Simulation summary

Q: What does r2SCAN with HSE06 band edges give for Fe on Hf's site in HfO2 [Pca21] (in the growth that favours it most, with chemical potentials relative to the elements of -2.59 eV for Fe and -9.15 eV for Hf) (remark: not checked against measurements)?
A: The formation energy with the Fermi level at midgap is 0.28 eV.